DFT results

crystal  space group  method  remark  enthalpy of formation [eV atom⁻¹]
Cu2ZnSiSe2Te2  Fmm2, #42  PET-OMAD-S (machine-learned potential)  -  -0.24
LaScGe2O7  C2  SevenNet-0+D3(BJ) (machine-learned potential)  -  -2.67
RhLi2Ga  P4/mmm, #123  AM05  -  -0.36
Zr4C2SbS  P-6m2, #187  DFT (PBEsol)  -  -1.20
Al4Ga2Sb5As  R3  r2SCAN meta-GGA  -  -0.30
MgCdZn2S4  I-42m, #121  rMS-RPBEl  -  -0.83
Cu3Co  R-3m  HSE06 hybrid DFT  -  0.02
LiCo2GaO4  I-42m, #121  WC  doubtful: it includes the strain energy of another functional's geometry  -1.34
Lu3InO4F4  P1  DFT-LDA  doubtful: it includes the strain energy of another functional's geometry  -3.68
VZn2Ga  P4/mmm, #123  HSE06 hybrid DFT  -  -0.17
CaYS2  R-3m  rev-vdW-DF2  -  -2.30
YInSe2S  Cc  r2SCAN meta-GGA  -  -1.44
NaInI4  I-4, #82  r2SCAN meta-GGA  -  -1.07
TaMoN  P4/nmm, #129  HSE06 hybrid DFT  doubtful: it includes the strain energy of another functional's geometry  -0.88
Ca2Pd2In  Immm, #71  PET-OMAD-S (machine-learned potential)  -  -0.71
CuAl5  P-3m1, #164  HSE06 hybrid DFT  doubtful: it includes the strain energy of another functional's geometry  -0.04